* Sc2IrNi2Pt intermetallic (C2/c, #15), +2.25% shear, axes [001] and [010]: DFT-r2SCAN DOS within ~0.4 eV of EF 0.820 states/eV per atom, E_strain 1.858 meV atom⁻¹, shear stress 1.735 GPa
* TiAu6Pb intermetallic (C2/m, #12): PET-OMAD-S (machine-learned potential) GH 19.62 GPa, Young's modulus (Voigt–Reuss–Hill average) 54.97 GPa, isotropic Poisson ratio (VRH) 0.401, aggregate compressional wave velocity VP 2.710 km s⁻¹, isotropic aggregate VS 1.103 km s⁻¹, Debye temperature from elastic wave velocities 140.6 K